DFT results

## orthorhombic Cl3Li2Tl (space group Immm, no. 71), (0 1 0)-oriented surface, film 5.1 angstroms in thickness
HSE06 results
calculated energy gap: 5.5 eV

## monoclinic AsMgPSn (space group Cc, no. 9)
SevenNet-0+D3(BJ) (machine-learned potential) results
lowest zone-centre optic mode frequency (negative when imaginary): 67.01 cm^-1